Computed values

Within hybrid DFT (HSE06), the (001) YbBr2 surface in Pnnm (10.6 Å slab) (remark: 4f levels left out) is found to have a calculated minimum direct band gap of 5.367 eV.

Cr on the Mo site in CaMo2O4 in Imma (1/8 substitution) was studied in hybrid DFT (HSE06), where its substitutional energy equals -1.57 eV.

Te substituting for I (3-fold site) in SrI2 in Pbca (1 in 16) was studied in GAM, where its total magnetic moment per cell equals 1 μ_B.

FeTi2O5 in Cmcm was studied in HISS, where its calculated band gap equals 2.98 eV.

Within mBJ, Y2ScN3 in Cmc21 is found to have a calculated maximum bandgap in the neighbourhood of the Fermi energy of 1.852 eV and a calculated electronic gap between occupied and empty levels of 1.852 eV.

Within DFT (r2SCAN), the (101) CuInSn surface in P42/mmc (3.6 Å slab) is found to have a vacuum work function of 4.23 eV.

Zn substituting for Nb (site 3 of 3) in Nb5Si3 in Fmmm (1 in 20) was studied in MS-PBEl, where its density of electronic states g(E) within roughly 0.4 eV on either side of the Fermi level equals 0.382 states/eV per atom.

Within DFT (r2SCAN), neutral antisite P on the Ni sublattice in La2Ir3NiP4 in P-4m2 (40-atom supercell) is found to have a density of electronic states g(E) within roughly 0.4 eV on either side of the Fermi level of 0.397 states/eV per atom.

Within vdW-DF2, Fe on the Ir site in IrAl3 in P42/mnm (1/8 substitution) is found to have a calculated electronic gap between occupied and empty levels of 0.000 eV.

Within HISS, Al on the Cu site in infinite-layer SrCuO2 in P4/mmm (8.33% Al substitution) (remark: doubtful: the cell isn't fully relaxed) is found to have a density of electronic states g(E) within roughly 0.4 eV on either side of the Fermi level of 0.124 states/eV per atom.

Within DFT-PBEsol, Y15PbN16 in Im-3m (remark: doubtful) is found to have a maximum local spin moment of 0.038 μ_B.

IrCo5 in Cm was studied in SevenNet-0 (machine-learned potential), where its bulk modulus equals 189 GPa.

Within DFT (r2SCAN), ScIn3Bi2O4 in Amm2 is found to have an avg. distance from In to its 4 NNs of 2.190 Å.

Within DFT (LDA), In4GaAlSb6 in C2 is found to have a density of electronic states g(E) within roughly 0.4 eV on either side of the Fermi level of 0.405 states/eV per atom.

S substituting for O in CsO in Cmce (1 in 16) was studied in hybrid DFT (HSE06), where its unit cell dimension a equals 7.648 Å, its unit cell dimension b equals 7.881 Å, its unit-cell edge length c equals 7.307 Å, its mean dopant–nearest-neighbour distance equals 1.670 Å and its volume change per atom equals 3.807 %.

the (110) Ir2InGa surface in P4/mmm (12.6 Å slab) was studied in DFT-PBEsol, where its density of electronic states g(E) within roughly 0.2 eV on either side of the Fermi level equals 0.538 states/eV per atom.

RuNi4Al5 in P4/mmm was studied in MACE-MPA-0 (machine-learned potential), where its volume equals 12.4 Å³/atom.

the (101) Rh5Cu surface in P4/mmm (5.2 Å slab) was studied in DFT-PBEsol, where its surface energy equals 2.68 J/m^2.

Within r²SCAN+SOC, the (11-20) Ti2CAs surface in R-3m (6.3 Å slab) is found to have a density of electronic states g(E) within roughly 0.2 eV on either side of the Fermi level of 0.487 states/eV per atom.

Experimentally, undoped BiSeI (SbSI type, Pnma) has a band gap of 1.32 eV. Sn on the Bi site in BiSeI in P21/m (25% Sn substitution) was studied in r²SCAN+D3(BJ), where its calculated maximum bandgap in the neighbourhood of the Fermi energy equals 0.840 eV and its calculated electronic gap between occupied and empty levels equals 0.000 eV.

Within DFT-PBEsol, GaAl7Sb4As4 in Pmm2 is found to have a volume of 26.0 Å³/atom.

Ir on the Co site (site 3 of 4) in Ta3NbCo8 in P3m1 (1/24 substitution) was studied in PBEsol+DMFT, where its maximum long-time d-shell magnetic moment in the paramagnetic phase equals 0.299 μ_B and its highest instantaneous on-site magnetic moment of the d electrons equals 1.748 μ_B.

the (100) LaPdSb2 surface in P4/nmm (9.0 Å slab) was studied in DFT (r2SCAN) (remark: doubtful: it includes the strain energy of another functional's geometry), where its surface energy equals 0.83 J/m^2.

Within BEEF-vdW, the (311) CaF2-type PtAl2 surface (10.7 Å slab) (remark: doubtful) is found to have a density of electronic states g(E) within roughly 0.2 eV on either side of the Fermi level of 0.501 states/eV per atom.